Simulation summary

With HSE, we obtain for Ba on Hf's site next to interstitial H in monoclinic HfO2 (P21/c) (charge 0, spin 1/2, about C1 symmetry, nucleus: Ba with 8 O at 2.39 to 3.22 Å and 1 H at 2.95 Å, part of the defect, 4.43 Å from the atom with the most spin) (remark: this charge is never the stable one) a CQ(¹³⁷Ba) of -126 MHz, a ηQ of 0.58, a Voronoi spin population of the atom of 0.023 electrons, an atomic s spin population ρs (PAW sphere) of 0.002 electrons, a l = 1 component of the spin population in the atom's PAW sphere of 0.015 electrons and a d-projected spin magnetization within the atom's PAW sphere of 0.009 electrons.